Computed values

gaseous GeH3(OMe) (name: methoxygermane) was studied in ωB97M-V//ωB97X-D3(BJ), where its weight of O-centered 2p orbitals in the vertical-ionization hole orbital equals 70 %, its weight of H-centered 1s orbitals in the vertical-ionization hole orbital equals 24 %, its weight of C-centered 2p orbitals in the vertical-ionization hole orbital equals 4 % and its RMS radius of the orbital vacated by vertical ionization equals 1.5 angstrom.